Computed values

Ga2Al2Sb3As in No. 6 was studied in LDA (remark: doubtful: it includes the strain energy of another functional's geometry), where its energy difference ΔE with respect to the Fmm2 ordered configuration equals -0.592 meV/atom.
W2S3Se in P-6m2 was studied in r2SCAN+rVV10, where its calculated min. direct gap equals 1.273 eV.
InVSe4 in No. 31 (under biaxial strain of +1.6% in the (001) plane) was studied in PBE+D3(BJ) (remark: doubtful: the average over energy may be far from the value at the Fermi level itself, and can even change the other way), where its average DOS within approximately ±0.4 eV of the Fermi level equals 0.591 states/eV per atom.
B20 CoSi in P213 was studied in PET-OMat-S (machine-learned potential), where its volume per atom equals 10.9 Å³/atom.
In3Ga2P2As3 in R3m (+1% biaxial strain in the (0001) plane, other dimensions held) was studied in optB88-vdW, where its calculated Eg equals 0.00 eV.
Within PBE, WReSTe3 in No. 156 is found to have an average DOS within approximately ±0.2 eV of the Fermi level of 0.510 states/eV per atom.
Within PET-OMat-S (machine-learned potential), ScZnGe in P-62m is found to have a Hill shear modulus of 36.63 GPa, an isotropic Young's modulus in the Voigt–Reuss–Hill (VRH) scheme of 96.06 GPa, an elastic stiffness constant C11 of 123.8 GPa, an elastic stiffness constant C12 of 75.85 GPa, an elastic stiffness constant C13 of 54.80 GPa and an elastic stiffness constant C33 of 145.2 GPa.
Within PBEsol, TiVSi2 in No. 71 (uniaxial strain ε = +3% along [001]) is found to have an average DOS within approximately ±0.2 eV of the Fermi level of 0.638 states/eV per atom, an average band velocity magnitude at EF of 4.069 10⁵ m/s, a strain energy per atom of 4.357 meV/atom and a σ (uniaxial, tension positive) of 3.798 GPa.
SiWO4 in Cmmm was studied in LDA, where its calculated Eg equals 0.00 eV.
Al4Te2SeS in No. 156 was studied in PBE+D3(BJ), where its lattice parameter along the a axis equals 3.856 angstrom, its c lattice constant equals 16.52 angstrom, its calculated density equals 3.701 g/cc, its average nearest-neighbor distance equals 2.518 angstrom, its shortest bond length from Se to its first coordination sphere equals 2.490 angstrom and its longest center-to-vertex distance in the Se coordination polyhedron equals 2.490 angstrom.
SnSi3C2Ge2 in No. 38 was studied in PBEsol, where its longest center-to-vertex distance in the Si coordination polyhedron equals 2.035 angstrom.
Within PET-OMAD-S (machine-learned potential), Sn2SSe in No. 166 is found to have a volume per atom of 24.9 Å³/atom.